formula & space group & case & functional & remark & result \\
\hline
bare monoclinic HfO2(001) & - & C atom (in C5HF6O2; bonded to 3 F and C; C-F 1.34 to 1.35 Å, C-C 1.51 Å) of reacted hexafluoroacetylacetone (enol) (split into C5HF6O2 (on Hf and O) and H (on O)), coverage 0.95 per nm² & r2SCAN+rVV10 & the surface is metastable, as it has a lower form; other products may be lower & z − z(top heavy atom of the adsorbate-free surface) 3.3 Å \\
a-InGaZnO4 cooled at a rate of 3 × 10¹² K/s & - & O atom (bonded to 2 Ga and 1 Zn; 3.07 Å from the defect) at an O vacancy (charge 0; the missing O was bonded to 1 In, 1 Ga and 1 Zn; nearest metals Zn at 1.5 Å, In at 1.6 Å, Ga at 2.6 Å, Ga at 3.3 Å and In at 3.7 Å) & HSE06 on r2SCAN geometries & such values missed their lab check; a learned potential made the glass & ¹⁷O QCC (C_Q) -5.19 MHz \\
Al(CH3CH(CH2)CH3)2(CH2CHCH2) adsorbed on Al-terminated Ni2Al3(10-11) & - & - & optB88-vdW//rev-vdW-DF2 & the same calculation in rev-vdW-DF2 missed its lab check; some starts fell apart, so it may be short-lived & adsorption energy (negative values indicate binding) -2.53 eV; ΔE_f (vs. Al(s), CH4(g), H2(g)) 5.71 eV \\
gas-phase addition of HCOOH to MoO2Cl2 to form MoO(HCOO)(OH)Cl2 & - & - & PW6B95-D3(BJ)//ωB97X-D3(BJ) & not checked against measurements & ΔH‡(298 K) relative to separated reactants on the singlet surface 9.5 kJ/mol \\
clean Mo(110) & - & C atom (bonded to 3 H and C; one of 8 alike) of intact adsorbed Ta(NtBu)(NEt2)3, surface coverage 0.65 nm⁻² & PBEsol ΔSCF on r2SCAN+rVV10 geometries & not checked against measurements; the hole is probably overscreened in this small cell; a charge-transfer final state, so the main line may lie higher & core-level C 1s binding-energy shift (relative to C bonded to 3 H and C in gaseous Ta(NtBu)(NEt2)3, a weighted mean over 9 such atoms, after adding the adsorbate-free surface's work function) 0.13 eV \\
a single Re adatom on bare α-quartz SiO2(0001), closed by siloxane bridges & - & - & transition-state theory on rev-vdW-DF2 & the same calculation in r2SCAN+rVV10 missed its lab check on barriers; the search for paths was incomplete; the adatom is metastable, as it's lower once it enters or rearranges the surface; a saddle lies slightly off the traced path; the prefactor is assumed, and may be tenfold off; only a scale, as the barrier is under 3 kT & hop frequency per pathway in the easiest direction at 25 °C 2.3e+12 s⁻¹; hop frequency per pathway in the easiest direction at 100 °C 3.5e+12 s⁻¹; hop frequency per pathway in the easiest direction at 250 °C 6.1e+12 s⁻¹; hop frequency per pathway in the easiest direction at 400 °C 9e+12 s⁻¹ \\
SiC & No. 186 & substitutional W on the Si site at the C core of the basal 90° Shockley partial dislocation, 4H polytype, Burgers vector 1/3⟨1-100⟩, line along ⟨11-20⟩, glide plane (0001), core structure: glide set, with the single-period reconstruction, one defect per 12.3 Å of line & r²SCAN & not checked against measurements & (+2/+1) transition level above the bulk valence band maximum for the defect in bulk material 0.76 eV; (+1/0) transition level above the bulk valence band maximum for the defect in bulk material 1.34 eV \\
GaP:Cd (F-43m, N_Cd = 3.9×10²⁰ cm⁻³, 1.56% of Ga sites) & - & periodic neutral impurities, r2SCAN lattice of the undoped host, spin-orbit coupling neglected & TASK on r2SCAN geometries & not checked against measurements & energy of the L valley above the CBM (undoped) 0.232 eV; L-valley energy shift with respect to the CB edge due to doping -0.006 eV; energy of the zone-centre electron valley measured from the conduction-band edge, without doping 0.797 eV; dopant-induced change in the offset of the zone-center conduction valley from the band edge -0.030 eV \\
zinc-blende GaAs & No. 216 & Bi(Ga), total spin moment of 0 μB in the +2 charge state and 1 μB in the +1 charge state & DD-r2SCAN & - & ΔQ (+2/+1) 1.50 amu^½ Å; maximum atomic displacement between charge states +2 and +1 0.06 Å \\
InAs:B (F-43m, N_B = 2.8×10²⁰ cm⁻³, 1.56% of In sites) & - & non-SOC calculation, ordered array of charge-neutral dopants, undoped r2SCAN+rVV10 cell parameters & LAK on r2SCAN geometries & not checked against measurements & ratio of free-carrier concentration in the host bands to dopant concentration 0.00 \\
aqueous In-As scission with OH⁻ as the etching species (In(OH)2(H2O)-AsH2 cluster for InAs) & - & etchant 1 mol dm⁻³, 1 additional explicit solvent water, hydrolytic cleavage & r2SCAN-D4/SMD//B3LYP-D4 & this method missed its lab check; the change with temperature is unreliable; the metal has fewer neighbors than in many solids, so may react far more easily than its film; the metal may hold too few waters; with so few waters the barrier may be far off; ωB97M-V's barriers on metals are below measured ones & log10 of the reaction rate per bond in 1/s from the Eyring equation at 80 °C with 1 M etchant -2.5 \\
amorphous Ga-Zn oxide (Ga:Zn = 1:5) & - & O atom (bonded to 4 Zn; 2.99 Å from the defect) at an O vacancy holding one H (charge -1; as H on metal; the missing O was bonded to 4 Zn; nearest metals Zn at 1.9 Å, Zn at 2.0 Å, Zn at 2.1 Å, Zn at 2.2 Å and Zn at 3.4 Å) & r²SCAN & such values missed their lab check; a learned potential made the glass; it may ionize in a larger cell; metals trap two of the electrons, and in HSE06 such forms are almost never as stable as charge +1 & ¹⁷O QCC (C_Q) 2.03 MHz; asymmetry η_Q of the quadrupole coupling tensor 0.53 \\
Si–O bond cleavage in SiF3-OSi(OH)3 (a cluster model of SiO2) by HF in aqueous solution & - & 2 additional explicit water molecules, 1 M etchant, associative mechanism & LC-ωPBE-D3(BJ)/SMD//B3LYP-D4 & this method missed its lab check & effective activation Gibbs energy at 25 °C (maximum rise above the lowest preceding minimum, reactants included) 43.9 kJ/mol; log10 of the reaction rate per bond in 1/s from the Eyring equation at 25 °C with 1 M etchant 5.1 \\
the reaction Ni(iPr-dad)* → Ni* + iPr-dad* on Al-terminated NiAl(100) & - & iPr-dad: 1,4-diisopropyl-1,4-diazabutadiene & harmonic transition-state theory on optB88-vdW//rev-vdW-DF2 & the same calculation in rev-vdW-DF2 missed its lab check on barriers; the saddle has no imaginary mode on a rigid slab; the barrier may be too low, as DFT didn't follow the whole path; an earlier saddle may be higher & log10 of the rate constant of the forward reaction in s⁻¹ at 200 °C 5.7; log10 of the rate constant of the forward reaction in s⁻¹ at 300 °C 6.9; log10 of the rate constant of the forward reaction in s⁻¹ at 400 °C 7.7; log10(k_rev/s⁻¹) at 300 °C, per site at unit coverages 2.4 \\
CH3O adsorbed on Ru(0001) precovered with 0.6 cymene per nm² & - & 1.59 nm² cell, cymene: p-cymene & rev-vdW-DF2 & this method missed its lab check on clean surfaces & formation energy relative to CH4(g), H2O(g) and H2(g) 0.42 eV \\
GaN(0001) with 75% of the surface Ga atoms terminated by OH and 25% by H2O & - & etch step *Ga + *OH + HF(g) + HF(g) → *Ga-F + HF(g) + H2O(g) (HF turning OH into H2O, with a second HF as the proton's relay), 1.05 nm² supercell & RPBE//r2SCAN+rVV10 & not checked against measurements; other bonds change too; the polar slab has an unscreened field; the surface is metastable, as it has a lower form & pre-reaction coadsorption energy of both molecules, negative when bound -0.49 eV \\